{"compound": "orthorhombic TiVTa2O8", "space_group": "Imm2", "method": "r²SCAN+rVV10", "E_f [eV/atom]": -3.10}